Simulation summary

We ran DFT-HSE06 on Ta<sub>2</sub>Si (ditantalum silicide) in I4/mcm (+2.4% strain applied along the [100] axis) and found that its DOS within ~0.2 eV of E<sub>F</sub> is 0.375 states/eV per atom, its ΔE vs. the undeformed cell is 6.369 meV atom⁻¹ and its stress along the uniaxial loading direction (positive for tension) is 5.602 GPa.
When YPd<sub>2</sub>AgGa<sub>2</sub> in P-3m1 is calculated with DFT-HSE06, the DOS within ~0.2 eV of E<sub>F</sub> is 0.355 states/eV per atom.
When LaCu<sub>2</sub>Ag<sub>3</sub> in P6/mmm (keeping the LaPt<sub>2</sub>Ag<sub>3</sub> lattice) is calculated with r²SCAN+rVV10, the DOS within ~0.2 eV of E<sub>F</sub> is 0.496 states/eV per atom.
When NiAl<sub>2</sub> in Fm-3m is calculated with DFT (LDA), the DOS within ~0.2 eV of E<sub>F</sub> is 0.430 states/eV per atom and the Fermi velocity averaged over the Fermi surface is 8.985 10⁵ m/s.
We ran DFT-r2SCAN on Mo4VRu in P4/mmm (on the lattice of Nb4VRu) and found that its DOS within ~0.2 eV of E<sub>F</sub> is 0.944 states/eV per atom, its intraband plasma frequency ω<sub>p</sub> (isotropic average) is 3.879 eV, its Drude plasma frequency for light polarized in the basal plane is 4.228 eV, its Drude plasma energy ħω_p along the c axis is 3.063 eV, its ρ<sub>0λ</sub> averaged over transport directions is 11.15 10⁻¹⁶ Ω m² and its ρ<sub>0λ</sub> within the basal plane is 9.461 10⁻¹⁶ Ω m².
When V<sub>5</sub>Sn in Cmmm is calculated with DFT-PBEsol, the DOS within ~0.2 eV of E<sub>F</sub> is 0.933 states/eV per atom, the Hill shear modulus is 74.37 GPa, the polycrystalline Young's modulus (Hill) is 196.3 GPa, the intraband plasma frequency ω<sub>p</sub> (isotropic average) is 3.183 eV, the ρ<sub>0λ</sub> averaged over transport directions is 12.65 10⁻¹⁶ Ω m² and the VRH Poisson's ratio is 0.320.
When Ta2NbNi in P4/mmm is calculated with DFT-r2SCAN, the DOS within ~0.2 eV of E<sub>F</sub> is 0.954 states/eV per atom and the Fermi velocity averaged over the Fermi surface is 3.812 10⁵ m/s.
We ran DFT-PBEsol on La<sub>2</sub>AuAl<sub>7</sub> in P-4m2 and found that its DOS within ~0.2 eV of E<sub>F</sub> is 0.285 states/eV per atom.
When TiIrCoAl in F-43m (at a pressure of 16 GPa) is calculated with PBEsol+SOC (remark: doubtful: the average over energy may be far from the value at the Fermi level itself, and can even change the other way), the DOS within ~0.2 eV of E<sub>F</sub> is 0.426 states/eV per atom.
We ran DFT-PBEsol on YRu<sub>2</sub>GeSi in I4mm (remark: doubtful: the average over energy may be far from the value at the Fermi level itself, and can even change the other way) and found that its DOS within ~0.2 eV of E<sub>F</sub> is 0.540 states/eV per atom.
We ran vdW-DF3-opt1 on W<sub>2</sub>MoRu in Fm-3m (keeping the Nb<sub>2</sub>MoRu lattice) and found that its DOS within ~0.2 eV of E<sub>F</sub> is 1.221 states/eV per atom and its Fermi velocity averaged over the Fermi surface is 3.576 10⁵ m/s.
We ran DFT-r2SCAN on YSc<sub>3</sub>Cu<sub>4</sub> in P4/mmm and found that its DOS within ~0.2 eV of E<sub>F</sub> is 0.612 states/eV per atom.
We ran DFT-HSE06 on LaRh<sub>2</sub>NiB in P4/mmm and found that its DOS within ~0.2 eV of E<sub>F</sub> is 0.121 states/eV per atom, its Hill shear modulus is 61.88 GPa, its polycrystalline Young's modulus (Hill) is 165.6 GPa, its elastic stiffness coefficient c<sub>11</sub> is 292.1 GPa, its elastic stiffness coefficient c<sub>12</sub> is 129.0 GPa and its elastic stiffness coefficient c<sub>13</sub> is 106.1 GPa.
When K2NbRuO6 in Fm-3m is calculated with DFT-PBEsol, the DOS within ~0.2 eV of E<sub>F</sub> is 0.516 states/eV per atom.
When Cu<sub>2</sub>IrAg in P4/mmm is calculated with DFT-HSE06, the DOS within ~0.2 eV of E<sub>F</sub> is 0.441 states/eV per atom.
We ran DFT-r2SCAN on HfTiW in Imma and found that its DOS within ~0.2 eV of E<sub>F</sub> is 1.606 states/eV per atom, its intraband plasma frequency ω<sub>p</sub> (isotropic average) is 3.403 eV and its ρ<sub>0λ</sub> averaged over transport directions is 10.51 10⁻¹⁶ Ω m².